{"formula": "GaAlNAs", "sg": "Pmn21", "case": "Sn_Al, site fraction 1/8", "xc": "PBEsol", "DOS within ~0.4 eV of EF [states/eV per atom]": 0.119}
{"formula": "AgCl (silver(I) chloride)", "sg": "R3m", "case": "S_Cl (site 2 of 4), site fraction 1/16", "xc": "SevenNet-l3i5 (machine-learned potential)", "substitution energy E_sub [eV]": 1.72}
{"formula": "KNaTeBr6", "sg": "P312", "case": "neutral Li_i, supercell size: 27 atoms", "xc": "r2SCAN", "net magnetic moment of the simulation cell (spin only) [μB]": 1, "maximum spin magnetic moment on a single atom [μB]": 0.150}
{"formula": "Sb2Se2Te", "sg": "R-3m", "case": "vanadium replacing Sb, site fraction 1/14", "xc": "HSE06", "remark": "doubtful: it includes the strain energy of another functional's geometry", "substitution energy E_sub [eV]": -1.74}
{"formula": "In3Se2S2", "sg": "Imma", "xc": "r2SCAN", "DOS within ~0.4 eV of EF [states/eV per atom]": 0.302}
{"formula": "Nb2RhAu2(010) surface", "sg": "Immm", "case": "d_slab = 8.0 Å", "xc": "SevenNet-l3i5 (machine-learned potential)", "surface energy [J/m2]": 1.55}
{"formula": "CuAlSe2 (copper aluminium diselenide)", "sg": "P42/m", "case": "(101) slab, d_slab = 4.2 Å", "xc": "PBEsol", "E_vac − E_CBM [eV]": 3.74}
{"formula": "LaVO4 (lanthanum vanadate)", "sg": "I41/a", "case": "neutral v_La, 48-site supercell, all Δμ = 0 relative to the elemental phases", "xc": "PBEsol", "defect formation energy [eV]": 14.66}